First-principles data

r²SCAN run on Ag2ZrIn (Fm-3m, No. 225) finished: Ag 4d electron count per atom (filled states) = 9.7, occupied Ag 4d band center relative to the Fermi level = -5.80 eV, Zr 4d electron count per atom (filled states) = 3.2, occupied Zr 4d band center relative to the Fermi level = -2.46 eV, In 5s electron count per atom (filled states) = 1.2, occupied In 5s band center relative to the Fermi level = -6.79 eV
r²SCAN run on Ag3Al2F9 (R-3c, No. 167) finished: Ag 4d electron count per atom (filled states) = 10, occupied Ag 4d band centre relative to the VBM = -0.35 eV, Al 3p electron count per atom (filled states) = 0.5, occupied Al 3p band centre relative to the VBM = -4.86 eV, F 2p electron count per atom (filled states) = 5.7, occupied F 2p band centre relative to the VBM = -3.66 eV
r²SCAN run on LaPd4Ga2 (P42/mnm) finished: Vzz(La) = 2.27 ×10²¹ V/m², EFG asymmetry (La) = 0.62, magnitude of the La quadrupole coupling constant = 11.3 MHz, highest La NQR frequency = 2.32 MHz, Vzz(Pd) = -4.32 ×10²¹ V/m², EFG asymmetry (Pd) = 0.23
r2SCAN+rVV10 shifted to the HSE06 gap run on CdNpO2(TeO3)2 (C2/m, No. 12) finished: long-wavelength refractive index = 1.99, ε_inf = 3.98, refractive index at a wavelength of 589 nm = 2.04, long-wavelength birefringence = 0.190, double refraction for 589 nm light = 0.194, Abbe number = 32
r²SCAN run on Sc6BiP4 (Cmcm, No. 63) finished: atomic volume = 20.8 A^3/atom
r²SCAN run on LaRuZn4 (Pmma) finished: La 5d electron count per atom (filled states) = 2.8, occupied La 5d band center relative to the Fermi level = -2.29 eV, La 4f electron count per atom (filled states) = 0.3, occupied La 4f band center relative to the Fermi level = -1.61 eV, Ru 4d electron count per atom (filled states) = 7.9, occupied Ru 4d band center relative to the Fermi level = -2.21 eV
r2SCAN+rVV10 run on BiNpBr6 (C2/m, No. 12) finished: net magnetization = 0.17 T
r²SCAN run on Pd6SnBi2 (I4mm, No. 107) finished: CIE 1976 lightness = 85, a* = 0.00, CIELAB b* (+ yellow, − blue) = 4, C* = 4
r²SCAN run on Mg5Rh2 (P63/mmc) finished: volume-specific absorption cross-section σ_abs/V of a small sphere in H₂O (400–700 nm) = 21 μm²/μm³, volume-specific absorption cross-section σ_abs/V of a small sphere in H₂O (700–1350 nm) = 4.9 μm²/μm³
r2SCAN+U run on Tl2UCl6 (P2_1/c, No. 14) finished: spin splitting between the valence band edges = 1.13 eV, absolute difference between majority- and minority-spin CBM energies = 0.88 eV
r²SCAN run on LaPd4Al6 (P-6m2, No. 187) finished: CIE 1976 lightness = 81, a* = 0.00, CIELAB b* (+ yellow, − blue) = 10, C* = 10
r2SCAN+rVV10 run on InHfTe2 (R3m, No. 160) finished: unscreened Drude ħω_p = 3.07 eV, lowest of the three principal unscreened plasma energies = 2.00 eV, energy of the lowest-lying plasmon = 15.24 eV, total solar absorptance of an opaque surface = 55 %, daylight transmittance of a 10 nm film = 45 %, spectral width of the hyperbolic regime = 0.00 eV